Calculated properties

Zn2TiO4 [P4322], Ti vacancy by hybrid DFT (HSE06) (remark: further charges may be stable) => transition level (3+/+) above E_v 0.81 eV, transition level (3+/+) below E_c 3.35 eV, donor level (+/0) above E_v 0.89 eV, donor level (+/0) below E_c 3.27 eV, acceptor level (0/-) above E_v 1.39 eV, acceptor level (0/-) below E_c 2.77 eV
vacancy-ordered double perovskite Cs2TeI6, point defect Ba(Cs), chemical potentials set by the host's decomposition products by r²SCAN+rVV10 with HSE06 band edges (remark: further charges may be stable) => formation energy for E_F in the middle of the band gap 0.79 eV
Cs3B6H12Se4Br [P63mc], point defect F(Se), Wyckoff site 6c, atomic coordinates 0.23, 0.77, 0.6 by r²SCAN with HSE06 band edges => number of unpaired electrons in the +1 charge state 0.00, number of unpaired electrons in the 0 charge state 1, number of unpaired electrons in the -1 charge state 0.00
Li2SrGeS4 [I-42m], Ge vacancy by r²SCAN with HSE06 band edges (remark: further charges may be stable) => spectral width of the emission at T = 300 K (e⁻ capture, initial q = +2) 0.52 eV
Y6PtSe2S3 [C2/m], (001) surface, terminated by S over Y and Se by DFT (r2SCAN) => WF 3.8 eV
Zr0.889Hf0.111Se2 [P-3m1], substitutionally disordered alloy by hybrid DFT (HSE06) => calculated energy band gap 1.0 eV
CuMnHfSe4 [Imma], (001) surface, ending in Mn2Se4 over Cu and, on the other side, ending in Cu over Hf2Se4 by DFT (r2SCAN) => mean E_surf 0.43 J m-2, mean direction-averaged surface stress (tensile positive) 1.1 N/m
wolframite-type MgWO4, point defect Li(Mg) by hybrid DFT (HSE06) (remark: further charges may be stable) => donor level (+/0) above E_v 0.26 eV, donor level (+/0) below E_c 4.59 eV, acceptor level (0/-) above E_v 0.78 eV, acceptor level (0/-) below E_c 4.07 eV
zinc-blende SiGe, P(Ge)-V(Si) pair, modeled as an ordered alloy by hybrid DFT (HSE06) => binding energy E_b (energy cost of separating the pair) for (P(Ge)-V(Si))^{+} formed from P(Ge)^{+} + V(Si)^{0} 0.74 eV, binding energy E_b (energy cost of separating the pair) for (P(Ge)-V(Si))^{0} formed from P(Ge)^{+} + V(Si)^{-} 0.99 eV, binding energy E_b (energy cost of separating the pair) for (P(Ge)-V(Si))^{-} formed from P(Ge)^{+} + V(Si)^{2-} 1.39 eV, binding energy E_b (energy cost of separating the pair) for (P(Ge)-V(Si))^{2-} formed from P(Ge)^{+} + V(Si)^{3-} 1.59 eV
ScTiNi2Sn2 [R3m], (10-11) surface, ending in Sc over Sn by DFT (r2SCAN) => WF 3.2 eV
Zn2Ge2AsP3 [C2], point defect Fe(Zn), in the growth regime where the defect forms most readily by r²SCAN with HSE06 band edges => formation energy (charge +2, Fermi level at VBM) 1.32 eV, formation energy (charge +1, Fermi level at VBM) 0.96 eV, formation energy (charge 0, Fermi level at VBM) 1.11 eV, formation energy (charge -1, Fermi level at VBM) 2.06 eV, formation energy (charge -2, Fermi level at VBM) 4.10 eV, formation energy (charge -3, Fermi level at VBM) 6.42 eV
C14 SrMg2 [P63/mmc], (10-11) surface, ending in Mg over Mg and Mg by DFT (r2SCAN) => WF 3.0 eV
Cd4Te2SeS [I-42m], point defect V(Se) by r²SCAN+rVV10 with HSE06 band edges (remark: further charges may be stable) => transition level (2+/0) above E_v 0.89 eV, transition level (2+/0) below E_c 0.48 eV
Sr4Fe4O11 [Cmmm] by r²SCAN+U => magnetization M 0.0 Bohr magnetons per atom
Hf0.25Ti0.75P2 [Pnma], substitutionally disordered alloy by DFT (r2SCAN) => ΔH_f -0.9 eV per atom
MgZn7O8 [P3m1], point defect V(O), 1b site (1/3, 2/3, 0.88) by hybrid DFT (HSE06) (remark: further charges may be stable) => transition level (2+/0) above E_v 1.63 eV, transition level (2+/0) below E_c 1.18 eV